Calculated properties

crystal, space group, system, theory, remark, enthalpy difference with respect to the Fd-3m structure [meV/atom]
PbSnO3, Pnma, at 6 GPa, OFR2, doubtful: it includes the strain energy of another functional's geometry, -158.1